Calculated properties

Calculations on a neutral Zn vacancy (site 3 of 3) in Sr2Pd4Zn5 [Fmmm] (33-atom cell, from the pure elements) with PET-OMAD-S (machine-learned potential) yield a formation energy of 1.34 eV.
Calculations on CmCl3 [P63/m] with BEEF-vdW (remark: doubtful: it includes the strain energy of another functional's geometry) yield a formation energy of -2.31 eV per atom.
With MACE-MPA-0 (machine-learned potential), we obtain for Pd6Cu2Ge [P-62m] a bulk modulus of 144 GPa.
With GGA-PBEsol, we obtain for Sc2AlN3 [P2_1/m] a bulk modulus of 222 GPa.
With r²SCAN, we obtain for Nb2Mo [I4/mmm] a density of states within about 0.2 eV of the Fermi level of 0.894 states/eV per atom and a mean Fermi velocity of 5.343 10⁵ m/s.
With r²SCAN, we obtain for the D023 MgAg3(100) surface [I4/mmm] (4.1 Å film) a mean distance to the nearest neighbour of 2.842 Å, a distance between the film's outermost nuclei of 2.196 Å and a shortest distance between two atoms of 2.819 Å.
With EAM (force field), we obtain for Mg6CoNiAu4 [I4/mmm] (remark: doubtful: it relaxed to a cell whose proportions differ from the given one's by over 8%) a highest zone-centre vibration of the computed cell of 368.8 cm⁻¹.
With SCAN+rVV10, we obtain for CrIr3 [P6_3/mmc] a formation energy of -0.27 eV per atom.